DFT results

LAK on r2SCAN geometries run on amorphous InGaZnO4 (cooled at 3 K/ps), In atom (neighbours O at 2.06, 2.08, 2.12, 2.16 and 2.24 Å; nearest metal Ga at 3.13 Å; 4.81 Å from the defect) at an O vacancy holding one H (charge 0; as H on metal; the missing O was bonded to 1 In, 1 Ga and 2 Zn; nearest metals Ga at 2.0 Å, In at 2.1 Å, Zn at 2.1 Å, Ga at 2.9 Å and Zn at 3.3 Å) (remark: not checked against measurements; a learned potential made the glass; the isotropic part lacks core polarization; this form is never the stable one in HSE06) finished: isotropic ¹¹⁵In HFCC = 26.5 MHz, ¹¹⁵In hyperfine interaction along the principal axis of weakest coupling = 24.7 MHz, second-strongest principal hyperfine coupling to the indium-115 nucleus = 25.0 MHz, largest-magnitude principal value of the ¹¹⁵In hyperfine tensor = 29.8 MHz
LAK on r2SCAN geometries run on amorphous In-Ga-Zn oxide (In:Ga:Zn = 1:4:1), In atom (neighbours O at 2.03, 2.05, 2.07 and 2.07 Å; nearest metal Ga at 3.15 Å; 4.77 Å from the defect) at an O vacancy (charge +1; the missing O was bonded to 3 Ga; nearest metals Ga at 1.8 Å, Ga at 2.1 Å, Ga at 3.0 Å, Zn at 3.1 Å and Ga at 3.5 Å) (remark: not checked against measurements; a learned potential made the glass; the isotropic part lacks core polarization; this form is never the stable one in HSE06) finished: isotropic ¹¹⁵In HFCC = 163 MHz, ¹¹⁵In hyperfine interaction along the principal axis of weakest coupling = 159 MHz, second-strongest principal hyperfine coupling to the indium-115 nucleus = 160 MHz, largest-magnitude principal value of the ¹¹⁵In hyperfine tensor = 170 MHz
LAK on r2SCAN geometries run on amorphous InGaZnO_x (In/Ga/Zn molar ratio 5/1/6), In atom (neighbours O at 2.09, 2.15, 2.21, 2.22, 2.24 and 2.63 Å; nearest metal Zn at 3.13 Å; 5.18 Å from the defect) at an O vacancy holding one H (charge 0; as H on metal; the missing O was bonded to 1 In, 1 Ga and 2 Zn; nearest metals Ga at 1.6 Å, In at 2.0 Å, Zn at 2.6 Å, Zn at 2.7 Å and Zn at 2.7 Å) (remark: not checked against measurements; a learned potential made the glass; it may ionize in a larger cell; the isotropic part lacks core polarization; this form is never the stable one in HSE06) finished: isotropic ¹¹⁵In HFCC = 131 MHz, ¹¹⁵In hyperfine interaction along the principal axis of weakest coupling = 127 MHz, second-strongest principal hyperfine coupling to the indium-115 nucleus = 128 MHz, largest-magnitude principal value of the ¹¹⁵In hyperfine tensor = 137 MHz
r2SCAN run on amorphous InGaZnO_x (In/Ga/Zn molar ratio 2/1/2), In atom (neighbours O at 2.02, 2.08, 2.08 and 2.09 Å; nearest metal Ga at 3.17 Å; 6.15 Å from the defect) at an O vacancy holding one H (charge 0; as H on metal; the missing O was bonded to 2 In and 1 Ga; nearest metals Ga at 1.6 Å, In at 1.7 Å, Ga at 3.3 Å, In at 3.4 Å and Zn at 3.5 Å) (remark: not checked against measurements; a learned potential made the glass; it may ionize in a larger cell; this method's Ga and In couplings were 30 to 70% too small in two measured radicals; the isotropic part lacks core polarization; this form is never the stable one in HSE06) finished: isotropic ¹¹⁵In HFCC = 44.3 MHz, ¹¹⁵In hyperfine interaction along the principal axis of weakest coupling = 43.4 MHz, second-strongest principal hyperfine coupling to the indium-115 nucleus = 43.5 MHz, largest-magnitude principal value of the ¹¹⁵In hyperfine tensor = 46.0 MHz
r2SCAN run on a-InZnO (In:Zn = 1:5), In atom (neighbours O at 2.18, 2.18, 2.19, 2.19, 2.21 and 2.27 Å; nearest metal Zn at 3.11 Å; 6.16 Å from the defect) at an O vacancy holding one H (charge 0; as H on metal; the missing O was bonded to 1 In and 3 Zn; nearest metals Zn at 1.9 Å, Zn at 2.2 Å, Zn at 2.2 Å, In at 2.7 Å and Zn at 3.1 Å) (remark: not checked against measurements; a learned potential made the glass; it may ionize in a larger cell; this method's Ga and In couplings were 30 to 70% too small in two measured radicals; the isotropic part lacks core polarization; this form is never the stable one in HSE06) finished: isotropic ¹¹⁵In HFCC = 74.4 MHz, ¹¹⁵In hyperfine interaction along the principal axis of weakest coupling = 72.9 MHz, second-strongest principal hyperfine coupling to the indium-115 nucleus = 73.2 MHz, largest-magnitude principal value of the ¹¹⁵In hyperfine tensor = 77.0 MHz
LAK on r2SCAN geometries run on amorphous InGaZnO_x (In/Ga/Zn molar ratio 1/1/4), In atom (neighbours O at 2.03, 2.15, 2.19 and 2.26 Å; H at 1.78 Å; nearest metal Zn at 3.00 Å; 1.78 Å from the defect) at an O vacancy with one H 2.5 Å away (charge 0; as H on metal; the missing O was bonded to 1 In, 1 Ga and 2 Zn; the metals nearest to the vacant site are Ga at 1.8 Å, Zn at 2.1 Å, In at 2.4 Å, Zn at 2.5 Å and Ga at 3.3 Å) (remark: not checked against measurements; a learned potential made the glass; the isotropic part lacks core polarization; this form is never the stable one in HSE06) finished: isotropic ¹¹⁵In HFCC = -68.3 MHz, ¹¹⁵In hyperfine interaction along the principal axis of weakest coupling = -61.4 MHz, second-strongest principal hyperfine coupling to the indium-115 nucleus = -71.1 MHz, largest-magnitude principal value of the ¹¹⁵In hyperfine tensor = -72.4 MHz
HSE06 on r2SCAN geometries run on amorphous In-Ga oxide (In:Ga = 1:5), In atom (neighbours O at 2.09, 2.14, 2.20, 2.26, 2.31 and 2.33 Å; H at 2.17 Å; nearest metal Ga at 2.92 Å; 2.17 Å from the defect) at an O vacancy with one H 3.3 Å away (charge 0; as H on metal; the missing O was bonded to 3 Ga; the metals nearest to the vacant site are Ga at 1.4 Å, Ga at 1.8 Å, Ga at 2.2 Å, Ga at 3.2 Å and Ga at 3.6 Å) (remark: not checked against measurements; a learned potential made the glass; this method's Ga and In couplings were 30 to 70% too small in two measured radicals; the isotropic part lacks core polarization; this form is never the stable one in HSE06) finished: isotropic ¹¹⁵In HFCC = 74.5 MHz, ¹¹⁵In hyperfine interaction along the principal axis of weakest coupling = 71.7 MHz, second-strongest principal hyperfine coupling to the indium-115 nucleus = 72.0 MHz, largest-magnitude principal value of the ¹¹⁵In hyperfine tensor = 79.7 MHz
LAK on r2SCAN geometries run on amorphous In-Ga-Zn oxide (In:Ga:Zn = 1:3:2), In atom (neighbours O at 2.10, 2.11, 2.11, 2.15 and 2.21 Å; nearest metal Ga at 3.04 Å; 4.73 Å from the defect) at an O vacancy holding one H (charge 0; as H on metal; the missing O was bonded to 1 In and 2 Ga; nearest metals Ga at 1.7 Å, In at 2.2 Å, Ga at 2.8 Å, Ga at 2.8 Å and Ga at 3.3 Å) (remark: not checked against measurements; a learned potential made the glass; the isotropic part lacks core polarization; this form is never the stable one in HSE06) finished: isotropic ¹¹⁵In HFCC = 51.3 MHz, ¹¹⁵In hyperfine interaction along the principal axis of weakest coupling = 50.0 MHz, second-strongest principal hyperfine coupling to the indium-115 nucleus = 50.4 MHz, largest-magnitude principal value of the ¹¹⁵In hyperfine tensor = 53.6 MHz
r2SCAN run on a-InZnO (In:Zn = 5:1), In atom (neighbours O at 2.04, 2.11, 2.15, 2.19 and 2.55 Å; nearest metal In at 3.21 Å; 2.26 Å from the defect) at an O vacancy with one H 2.6 Å away (charge 0; as H on metal; the missing O was bonded to 3 In; the metals nearest to the vacant site are In at 2.0 Å, In at 2.1 Å, In at 2.3 Å, Zn at 3.3 Å and Zn at 3.3 Å) (remark: not checked against measurements; a learned potential made the glass; it may ionize in a larger cell; this method's Ga and In couplings were 30 to 70% too small in two measured radicals; the isotropic part lacks core polarization; this form is never the stable one in HSE06) finished: isotropic ¹¹⁵In HFCC = 403 MHz, ¹¹⁵In hyperfine interaction along the principal axis of weakest coupling = 392 MHz, second-strongest principal hyperfine coupling to the indium-115 nucleus = 394 MHz, largest-magnitude principal value of the ¹¹⁵In hyperfine tensor = 422 MHz
HSE06 on r2SCAN geometries run on a-InGaO (In:Ga = 3:1), In atom (neighbours O at 2.14, 2.14, 2.16, 2.21, 2.22 and 2.25 Å; nearest metal In at 2.99 Å; 2.77 Å from the defect) at an O vacancy with one H 3.9 Å away (charge 0; as H on metal; the missing O was bonded to 1 In and 2 Ga; the metals nearest to the vacant site are Ga at 1.4 Å, In at 2.2 Å, In at 2.5 Å, In at 2.6 Å and In at 3.6 Å) (remark: not checked against measurements; a learned potential made the glass; this method's Ga and In couplings were 30 to 70% too small in two measured radicals; the isotropic part lacks core polarization; this form is never the stable one in HSE06) finished: isotropic ¹¹⁵In HFCC = 48.3 MHz, ¹¹⁵In hyperfine interaction along the principal axis of weakest coupling = 45.4 MHz, second-strongest principal hyperfine coupling to the indium-115 nucleus = 45.8 MHz, largest-magnitude principal value of the ¹¹⁵In hyperfine tensor = 53.7 MHz
HSE06 on r2SCAN geometries run on a-InGaO (In:Ga = 2:1), In atom (neighbours O at 2.12, 2.14, 2.17, 2.23, 2.23 and 2.43 Å; nearest metal Ga at 3.13 Å; 4.7 Å from the defect) at an O vacancy (charge +1; the missing O was bonded to 2 In and 1 Ga; nearest metals Ga at 1.8 Å, In at 2.1 Å, In at 2.3 Å, In at 3.2 Å and Ga at 3.3 Å) (remark: not checked against measurements; a learned potential made the glass; the structure isn't a minimum in HSE06; it may ionize in a larger cell; this method's Ga and In couplings were 30 to 70% too small in two measured radicals; the isotropic part lacks core polarization; this form is never the stable one in HSE06) finished: isotropic ¹¹⁵In HFCC = 153 MHz, ¹¹⁵In hyperfine interaction along the principal axis of weakest coupling = 150 MHz, second-strongest principal hyperfine coupling to the indium-115 nucleus = 151 MHz, largest-magnitude principal value of the ¹¹⁵In hyperfine tensor = 156 MHz
LAK on r2SCAN geometries run on amorphous InGaZnO_x (In/Ga/Zn molar ratio 3/2/1), In atom (neighbours O at 2.06, 2.17, 2.19, 2.26, 2.28 and 2.34 Å; nearest metal Zn at 3.19 Å; 4.65 Å from the defect) at an O vacancy with one H 3.3 Å away (charge 0; as H on metal; the missing O was bonded to 1 Ga and 3 Zn; the metals nearest to the vacant site are Ga at 1.7 Å, In at 1.9 Å, Zn at 2.2 Å, Ga at 3.3 Å and In at 3.8 Å) (remark: not checked against measurements; a learned potential made the glass; the isotropic part lacks core polarization; this form is never the stable one in HSE06) finished: isotropic ¹¹⁵In HFCC = 40.2 MHz, ¹¹⁵In hyperfine interaction along the principal axis of weakest coupling = 37.8 MHz, second-strongest principal hyperfine coupling to the indium-115 nucleus = 37.9 MHz, largest-magnitude principal value of the ¹¹⁵In hyperfine tensor = 45.0 MHz
r2SCAN run on amorphous InGaZnO_x (In/Ga/Zn molar ratio 5/1/3), metal with the most spin at an O vacancy holding one H (charge 0; with one electron trapped on metals) (remark: not checked against measurements; a learned potential made the glass; this method's Ga and In couplings were 30 to 70% too small in two measured radicals; the isotropic part lacks core polarization; such forms are almost never the stable ones; some sites may ionize in a larger cell; some sites aren't minima in HSE06; some sites ionize in HSE06) finished: isotropic ¹¹⁵In hyperfine coupling, mean over 4 sites where that is In = 3193 MHz, minimum isotropic ¹¹⁵In hyperfine coupling constant among 4 sites where that atom is In = 1529 MHz, A_iso(¹¹⁵In) (max. of 4 sites where that metal is In) = 5178 MHz, 1σ of the ¹¹⁵In Fermi-contact hyperfine coupling across 4 sites where that is In = 1511 MHz
HSE06 on r2SCAN geometries run on amorphous In-Ga-Zn oxide (In:Ga:Zn = 3:1:1), In atom (neighbours O at 2.07, 2.07, 2.11, 2.16 and 2.23 Å; nearest metal In at 3.21 Å; 4.39 Å from the defect) at an O vacancy with one H 2.4 Å away (charge 0; as H on metal; the missing O was bonded to 3 In and 1 Ga; the metals nearest to the vacant site are Ga at 1.6 Å, In at 2.3 Å, In at 2.5 Å, In at 3.6 Å and Ga at 3.8 Å) (remark: not checked against measurements; a learned potential made the glass; it may ionize in a larger cell; this method's Ga and In couplings were 30 to 70% too small in two measured radicals; the isotropic part lacks core polarization; this form is never the stable one in HSE06) finished: isotropic ¹¹⁵In HFCC = 131 MHz, ¹¹⁵In hyperfine interaction along the principal axis of weakest coupling = 128 MHz, second-strongest principal hyperfine coupling to the indium-115 nucleus = 129 MHz, largest-magnitude principal value of the ¹¹⁵In hyperfine tensor = 135 MHz
LAK on r2SCAN geometries run on amorphous InGaZnO_x (In/Ga/Zn molar ratio 1/1/2), In atom (neighbours O at 2.05, 2.11, 2.11, 2.12 and 2.13 Å; nearest metal Zn at 2.94 Å; 5.02 Å from the defect) at an O vacancy with one H 3.4 Å away (charge 0; as H on metal; the missing O was bonded to 2 Ga and 1 Zn; the metals nearest to the vacant site are Ga at 1.3 Å, Ga at 2.0 Å, Zn at 2.6 Å, Zn at 3.1 Å and Zn at 3.4 Å) (remark: not checked against measurements; a learned potential made the glass; the isotropic part lacks core polarization; this form is never the stable one in HSE06) finished: isotropic ¹¹⁵In HFCC = 87.0 MHz, ¹¹⁵In hyperfine interaction along the principal axis of weakest coupling = 83.0 MHz, second-strongest principal hyperfine coupling to the indium-115 nucleus = 83.0 MHz, largest-magnitude principal value of the ¹¹⁵In hyperfine tensor = 94.0 MHz
HSE06 on r2SCAN geometries run on amorphous InGaZnO_x (In/Ga/Zn molar ratio 4/2/3), In atom (neighbours O at 2.08, 2.08, 2.10, 2.18 and 2.26 Å; nearest metal Ga at 3.13 Å; 5.1 Å from the defect) at an O vacancy holding one H (charge 0; as H on metal; the missing O was bonded to 3 In and 1 Zn; nearest metals In at 1.9 Å, In at 2.4 Å, Zn at 2.5 Å, In at 2.6 Å and Zn at 3.6 Å) (remark: not checked against measurements; a learned potential made the glass; it may ionize in a larger cell; this method's Ga and In couplings were 30 to 70% too small in two measured radicals; the isotropic part lacks core polarization; this form is never the stable one in HSE06) finished: isotropic ¹¹⁵In HFCC = 135 MHz, ¹¹⁵In hyperfine interaction along the principal axis of weakest coupling = 131 MHz, second-strongest principal hyperfine coupling to the indium-115 nucleus = 132 MHz, largest-magnitude principal value of the ¹¹⁵In hyperfine tensor = 141 MHz